Formula & Symmetry & Case & Method & Remark & Result \\
\hline
gas-phase dissociative ionization e⁻ + SiPhF3 → SiF3⁺ + Ph + 2 e⁻ & - & - & PBE0-D3(BJ)//ωB97X-D3(BJ) & not checked against measurements & thermochemical reaction threshold ΔE(0 K) 13.77 eV \\
dissociative ionization of gaseous RuI(CO)$_3$ by electron impact to give RuI(CO)$_2$ + CO⁺ + 2 e⁻ & - & - & ωB97M-V//ωB97X-D3(BJ) & not checked against measurements & thermochemical reaction threshold ΔE(0 K) 15.51 eV \\
ZrP & Fm-3m & r2SCAN structure & PBEsol + Boltzmann transport with a constant mean free path & not checked against measurements & orbital MR (B ⊥ I, Bλ = 100 T nm, three-axis average) 0.37 %; orbital MR (B ⊥ I, Bλ = 1000 T nm, three-axis average) 12 %; three-axis-averaged longitudinal orbital magnetoresistance at Bλ = 100 T·nm 0.13 %; three-axis-averaged longitudinal orbital magnetoresistance at Bλ = 1000 T·nm 2.9 % \\
amorphous InGaZnO$_4$ & - & Ga atom (bonded to 4 O at 1.80 to 1.92 Å), defect-free, melt-quenched sample 1 & HSE06 on r2SCAN geometries & such values missed their lab check; a learned potential made the glass & ⁷¹Ga C_Q 13.1 MHz \\
bulk SiGe (F-43m) in which 3.12% of the germanium sites are occupied by nitrogen (impurity density 7.3×10²⁰ cm⁻³) & - & ordered alloy, neutral dopants in a periodic supercell, undoped r2SCAN lattice parameters, 3m site symmetry, without SOC & TASK on r2SCAN geometries & not checked against measurements & theoretical undoped host band gap 1.106 eV; theoretical lowest unoccupied minus highest occupied band energy in the doped supercell over the k-point set 0.500 eV \\
formation of the Ru(CO)$_3$⁺/Cl⁻ ion pair in electron collisions with free RuCl(CO)$_3$ molecules & - & - & ωB97M-V//ωB97X-D3(BJ) & not checked against measurements & thermochemical reaction threshold ΔE(0 K) 7.24 eV \\
the gas-phase dissociative ionization e⁻ + BH(OH) → BH⁺ + OH + 2 e⁻ & - & - & PBE0-D3(BJ)//ωB97X-D3(BJ) & not checked against measurements & thermochemical reaction threshold ΔE(0 K) 15.35 eV \\
the gas-phase dissociation RhCp(NMe3)⁺ → Rh(NMe3) + Cp⁺ & - & - & ωB97M-V//ωB97X-D3(BJ) & not checked against measurements & E$_{diss}$ at 0 K 6.17 eV \\